First-principles data

According to HSE, Rb3NaS2 (space group P-4m2) has a computed E_gap of 2.8 eV.
According to SCAN+rVV10, Ga₃AlN₂P₂ (space group Pm, no. 6) has a computed E_gap of 0.5 eV.
At the HSE level, PtZrMoSe6 (space group P3m1) shows a computed E_gap of 0.0 eV.
At the DD-r2SCANH level, phenacite-type Ge₃N₄ (+1.2% shear strain between [1-100] and [11-20]) shows a computed E_gap of 4.4 eV.
According to r2SCAN+SOC, Ag₂Au (space group P3̄m1, no. 164) has a computed E_gap of 0.0 eV.
At the HSE level, Pb5Ge2Sn3 (space group Imm2) shows a computed E_gap of 0.0 eV.
At the HSE level, LaY₂In₃Se₆ (space group C2/m, no. 12) (C2/m order with 56% unlike pairs) shows a computed E_gap of 1.5 eV.
According to HSE, Mg₂MnIBr₅ (space group Cm, no. 8) (spins ferromagnetic) has a computed E_gap of 4.4 eV.
At the DFT-LDA level, TiS2O6 (space group P-3m1) shows a computed E_gap of 2.1 eV.
According to HSE, RbVBr₆ (space group F4̄3m, no. 216) has a computed E_gap of 1.4 eV.
At the r²SCAN level, Cu₇Cd (space group Fm3̄m, no. 225) shows a computed E_gap of 0.0 eV.
According to TASK, ZrSn₂S₄Se₂ (space group Cm, no. 8) (+2.4% uniaxial strain along [010], other dimensions held) has a computed E_gap of 1.4 eV.
At the HSE level, TlRbLi₂Te₂ (space group P4mm, no. 99) (on the lattice of CsRbLi2Te2) shows a computed E_gap of 2.0 eV.
At the r2SCAN+D3(BJ) level, ZrSi3S8 (space group P2/m) shows a computed E_gap of 0.0 eV.
According to vdW-DF2, Pt5NiSnSi2 (space group I-4m2) has a computed E_gap of 0.0 eV.
At the AM05 level, HfFe₆Ge₆ (space group P6/mmm, no. 191) (-2.4% biaxial strain in the (10-10) plane, other dimensions held) shows a computed E_gap of 0.0 eV.
According to M11, ScGe₂SbTe₅ (space group P3m1, no. 156) (-1% biaxial strain in the (0001) plane) has a computed E_gap of 3.8 eV.
At the HSE level, CdSnBi₂ (space group Fm3̄m, no. 225) (at 1.5 GPa) shows a computed E_gap of 0.0 eV.
At the HSE06@PBE level, W₃MoO₁₂ (space group Pmm2, no. 25) (+1% biaxial strain in the (010) plane, other dimensions held) shows a computed E_gap of 2.0 eV.
According to vdW-DF2, LaFCl₂ (space group R3m, no. 160) has a computed E_gap of 3.5 eV.
According to GGA-PBEsol, MgCoNi3O8 (space group R-3m) has a computed E_gap of 0.0 eV.
At the r2SCAN+D3(BJ) level, In₃GaS₄ (space group P3m1, no. 156) (on the lattice of In3GaSe4) shows a computed E_gap of 0.9 eV.
According to r2SCAN+D4, C₁₈H₁₄N₂S₄ (space group P2₁/c, no. 14) has a computed E_gap of 2.4 eV.
At the revTPSS level, Nb₃Ni₂ (space group P6₃/mmc, no. 194) (on the lattice of Nb3Pt2) shows a computed E_gap of 0.0 eV.